unsupported 6-cation-layer ZrO₂ (1̄11) slab cleaved from the monoclinic P21/c phase, 2×1 supercell, non-passivated, 2 Al_Zr and 1 V_O in each 89 Å² cell, dopants placed in the interior (middle) layers
functional: r2SCAN on r2SCAN+rVV10 geometries
remark: not checked against measurements
energy of solution with corundum consumed and monoclinic ZrO₂ released: 1.579 eV per Al
absolute change on doping in the vacuum-level difference between the two faces: 0.06 eV

isolated slab of 6 cation layers cleaved from bulk rutile SnO₂ (P42/mnm) along the (110) plane, 2x1 cell, bare film, Al-doped at 2 Sn sites with 1 O vacancy, cell area 43 Å², dopants in the 2nd cation layer
functional: PBEsol on r2SCAN+rVV10 geometries
remark: not checked against measurements
solution energy (taking up corundum and giving off rutile SnO2): 1.064 eV per Al
dopant-induced shift in the vacuum-level step ΔE_vac (dopant side minus far side): 0.06 eV